First-principles data

Crystal & Space group & Case & Functional & Remark & Result \\
\hline
tetragonal CoKO$_2$ & I$\bar{4}$2d & neutral $\mathrm{V_{O}}$, under oxygen-rich conditions & r2SCAN+U & - & formation energy 2.55 eV \\
rhombohedral W$_2$BaCs$_2$O$_8$ & R$\bar{3}$m & - & PBEsol & - & volume 19.5 Å³ per atom \\
tetragonal CuTlO & I$\bar{4}$m2 & - & DD-r2SCANH with spin-orbit coupling & - & excess of the least direct gap over the band gap by DD-r2SCANH 0.25 eV \\
orthorhombic CoFeAs$_2$ & Pmn2$_1$ & (101) surface & PET-MAD, on a structure that it relaxed and DFT didn't & - & adsorption energy of H by a learned potential, which relaxed the structure -0.28 eV; adsorption energy of S by a learned potential, which relaxed the structure -0.66 eV; adsorption energy of H less that of S by a learned potential, which relaxed the structure 0.38 eV \\
orthorhombic Pd$_4$P & Cmmm & (021) surface & r2SCAN & - & surface energy 1.41 J/m² \\
Ni3Bi2Sb2 & P-3m1 & - & r2SCAN & - & density 9.67 g/cm³; cohesive energy 3.51 eV/atom; states at Fermi level 0.475 per eV per atom \\
half-Heusler lanthanum platinum bismuthide & - & - & PBE & - & volume 28.2 Å³ per atom \\
tetragonal Pt$_2$BaAs$_2$ & P4/mmm & - & r2SCAN & the magnetic order is undecided & net magnetic moment 0.07 μB per atom \\
orthorhombic niobium oxide trifluoride & Imm2 & - & r2SCAN+rVV10 & - & density 4.30 g/cm³; energy above competing phases 71 meV/atom; cohesive energy 5.67 eV/atom \\
CaCd2Sb2 & P-3m1 & - & r2SCAN+rVV10 & - & net magnetic moment 0.00 μB per atom \\
rhombohedral zirconium nitride fluoride & R$\bar{3}$m & - & vdW-DF3-opt2 & - & net magnetic moment 0.00 μB per atom \\
cubic La$_3$Ba & Pm$\bar{3}$m & (110) surface & PBE & - & surface energy 0.57 J/m² \\